DFT results

Task: estimate the DFT (PBE) result for the (100) surface plane of Ti₂Ni₂GeSi [Pmn2₁, #31] (3.6 Å slab).
Answer: ionisation energy 4.2 eV